Calculated properties

MoNi9Sb2 (P4/mmm) by LDA -> average DOS within approximately ±0.4 eV of the Fermi level 0.969 states/eV per atom